r2SCAN gives Mg3Ir2Cu (Cmmm) (remark: without LO-TO splitting) a top optical phonon of 362 cm-1.
r2SCAN+D3(BJ) predicts that Zr2SnS2Se4 (P3m1) (-1.2% uniaxial strain parallel to [11-20]) (remark: without LO-TO splitting) has a top optical phonon of 331 cm-1.
PET-MAD-S 1.6 (machine-learned potential) predicts that Ta2Nb2CN (P3m1) (-1% biaxial strain parallel to (0001)) (remark: without LO-TO splitting) has a top optical phonon of 597 cm-1.
SG4 gives Fr2RbH3 (I4/mmm) (-1% biaxial strain parallel to (100)) (remark: without LO-TO splitting) a top optical phonon of 636 cm-1.